Simulation summary

With HSE06, we obtain for an Ir_Al center in alpha-Al₂O₃ [R3̄c, no. 167] (spin magnetic moments of 2 and 1 μB in charge states -2 and -3, respectively) (remark: one charge is never the lowest (negative U); the spin is unsure; one vibration describes it poorly; from an extrapolated curve; such values missed their lab check) a Huang Rhys factor (charge -3, from the geometry of charge -2) of 96.
Calculations on a Kᵢ center in alpha-quartz SiO₂ [P3₂21, no. 154] (spin magnetic moments of 0 and 1 μB in charge states +1 and 0, respectively) with r²SCAN (remark: one charge is never the lowest (negative U); one vibration describes it poorly; such values missed their lab check) yield a Huang Rhys factor (charge +1, from the geometry of charge 0) of 140, an effective phonon energy (charge +1, along the +1/0 configuration coordinate) of 22 meV, an effective phonon energy (charge 0, along the +1/0 configuration coordinate) of 23 meV and an emission width at 0 K (hole capture at charge 0) of 0.67 eV.
Calculations on a nearest-neighbor Hᵢ–Oᵢ pair in InGaZnO₄ [P2/m, no. 10] (cation-ordered cell, M = 1 μB at charge +2, M = 0 μB at charge +1, metastable structure in charge state +1) with r²SCAN (remark: the pair isn't bound at some charges; one vibration describes it poorly; one charge would lose its carrier to a band; from an extrapolated curve; such values missed their lab check) yield a Huang Rhys factor (charge +2, from the geometry of charge +1) of 20.
With HSE06, we obtain for a N_O center in m-HfO₂ (O site with Hf coordination number 3 and average bond distance 2.08 Å, supercell moment 0 μB for charge +1, 1 μB for charge 0) (remark: one charge is never the lowest (negative U); a lower electronic state was found; one vibration describes it poorly; such values missed their lab check) a Huang Rhys factor (charge +1, from the geometry of charge 0) of 32, an effective phonon energy (charge +1, along the +1/0 configuration coordinate) of 68 meV and an effective phonon energy (charge 0, along the +1/0 configuration coordinate) of 36 meV.
With r²SCAN, we obtain for a Pb_Si center in beta-Si₃N₄ (spin magnetic moments of 1 and 0 μB in charge states -1 and -2, respectively) (remark: one charge is never the lowest (negative U); it has rearranged away from the named sites; one vibration describes it poorly; such values missed their lab check) a Huang Rhys factor (charge -1, from the geometry of charge -2) of 26, an effective phonon energy (charge -1, along the -1/-2 configuration coordinate) of 19 meV, a Huang Rhys factor (charge -2, from the geometry of charge -1) of 180 and an effective phonon energy (charge -2, along the -1/-2 configuration coordinate) of 15 meV.
With HISS, we obtain for a S_O center in baddeleyite (ZrO₂) (O site with Zr coordination number 3 and average bond distance 2.09 Å, supercell moment 0 μB for charge +4, 1 μB for charge +3) (remark: it has rearranged away from the named sites; one charge is never the lowest (negative U); a lower electronic state was found; one vibration describes it poorly; such values missed their lab check) a Huang Rhys factor (charge +4, from the geometry of charge +3) of 44, an effective phonon energy (charge +4, along the +4/+3 configuration coordinate) of 73 meV, a Huang Rhys factor (charge +3, from the geometry of charge +4) of 65, an effective phonon energy (charge +3, along the +4/+3 configuration coordinate) of 25 meV and an emission width at 0 K (electron capture at charge +4) of 0.45 eV.